Crystal & Symmetry & Case & Theory & ¹⁴N isotropic hyperfine coupling constant [MHz] & Axial part b of the ¹⁴N hyperfine interaction (A∥ = a_iso + 2b) [MHz] & ¹⁴N quadrupole coupling constant e²qQ/h [MHz] & Spin-up minus spin-down electron count in the atom's Voronoi cell [electrons] & s contribution to the site's PAW-sphere spin magnetisation [electrons] & p-orbital spin population in the atom's PAW sphere [electrons] \\
\hline
wurtzite AlN & P63mc & Ag on Al's site, charge -1, spin 1/2, about C3v symmetry, nucleus: N with 4 Al at 1.88 to 1.91 Å, 2.9 Å from the atom with the most spin, mean of 3 alike & HSE06 & 2.46 & 1.07 & 0.09 & 0.018 & 0.001 & 0.013 \\